According to PBEsol, tetragonal Pb7 S2 Se4 Sn1 Te2 in I4/mmm, tetragonal (remark: doubtful: the cell and its end members may not have kept one structure) has an energy of mixing from Sn4SSe2Te and Pb4SSe2Te in the P4/mmm structure of 7.597 meV/atom.